Computed values

DFT-r2SCAN predicts that FeIr₃ in P6₃/mmc has an iridium electric field gradient (V_zz) of 1.82 ×10²¹ V/m², an asymmetry parameter η of the Ir EFG tensor of 0.68, a magnitude of C_Q(Ir) of 36.0 MHz and a highest zero-field quadrupole resonance frequency of the Ir nuclei of 19.3 MHz.

DFT-r2SCAN predicts that Ba₂Pt₆ZnB in R3̄m has a platinum electric field gradient (V_zz) of -21.5 ×10²¹ V/m² and an asymmetry parameter η of the Pt EFG tensor of 0.07.

DFT-r2SCAN predicts that chalcopyrite AgGaS₂ in I4̄2d has a hole effective mass including the polaron correction of 0.96 m_0.

r2SCAN with HSE06 band edges gives La_Ba in hexagonal BaTiO₃ (site 2b at 0 0 0.25) (remark: further charges may be stable; The perfect crystal gains by a distortion that a defect or a carrier set off in another calculation, so it is probably unstable at 0 K, and these numbers are for the undistorted form) an ε(+1/0) − E_v of 3.31 eV.

r2SCAN+SOC gives Y₃CoRu₂ in P4/mmm a magnetocrystalline anisotropy energy per unit volume of -0.044 MJ/m³ and a magnetic anisotropy energy (MAE) of -0.032 meV per magnetic atom.

r2SCAN with HSE06 band edges predicts that Hᵢ in MgB₁₂C₂ in Imma has a number of unpaired electrons (q = +1) of 0.00, a number of unpaired electrons (q = 0) of 1 and a number of unpaired electrons (q = -1) of 0.00.

r2SCAN+rVV10 gives TaSe₄Cl₆ in P1̄ a formation energy from the elements of -0.94 eV/atom.

DFT-r2SCAN gives TiMnCo₂Ir₂Ga₂ in P4̄m2 an iridium electric field gradient (V_zz) of -6.14 ×10²¹ V/m², an asymmetry parameter η of the Ir EFG tensor of 0.61, a magnitude of C_Q(Ir) of 121 MHz and a highest zero-field quadrupole resonance frequency of the Ir nuclei of 64.2 MHz.

DFT-r2SCAN gives Co₃Pt₂Ga₈ in Cmmm a platinum electric field gradient (V_zz) of -7.38 ×10²¹ V/m² and an asymmetry parameter η of the Pt EFG tensor of 0.21.

DFT-r2SCAN gives Nb₂RuAu in P4/mmm a niobium electric field gradient (V_zz) of -0.27 ×10²¹ V/m², an asymmetry parameter η of the Nb EFG tensor of 0.21, a magnitude of C_Q(Nb) of 2.07 MHz, a highest zero-field quadrupole resonance frequency of the Nb nuclei of 0.343 MHz and a ruthenium electric field gradient (V_zz) of -1.35 ×10²¹ V/m².

DFT-r2SCAN gives Sr₅Ca₇ in Pmm2 a density of states at the Fermi level of 0.39 per eV per atom and an unenhanced Sommerfeld coefficient γ of 11.0 mJ/(mol K²).

DFT-r2SCAN predicts that the 193Ir Mössbauer spectrum of MnIrS₃ in R3̄ has a ΔE_Q(Ir) of 0.58 mm/s, an iridium electric field gradient (V_zz) of 3.75 ×10²¹ V/m² and an asymmetry parameter η of the Ir EFG tensor of 0.00.